Simulation summary

compound	method	remark	electron barrier height [eV]	hole barrier height [eV]
monoclinic Pd$_5$B$_2$(201)/tetragonal TeO$_2$(101)	r2SCAN+rVV10 with HSE06 band edges	this method failed a lab check: a barrier's change between two metals on one substrate	1.87	2.25
hexagonal NbN(10-10)/cubic LiH(100)	r2SCAN+rVV10 with HSE06 band edges	this method failed a lab check: a barrier's change between two metals on one substrate	2.97	0.997
Cmcm ZrGe2(010) on Fm-3m SrS(100)	r2SCAN+rVV10 with HSE06 band edges	this method failed a lab check: a barrier's change between two metals on one substrate	0.391	3.03
P63/mmc Ti3AlC2(0001) on Pna21 MgGeN2(120)	r2SCAN+rVV10 with HSE06 band edges	this method failed a lab check: a barrier's change between two metals on one substrate	1.11	3.06